First-principles data

Within DFT (LDA), V2CoS2Se2 in Cm ((001)-plane biaxial strain: +0.5%) is found to have a volume of 14.6 Å³ per atom.
Within LAK, InTa2C in P63/mmc is found to have a volume of 16.0 Å³ per atom.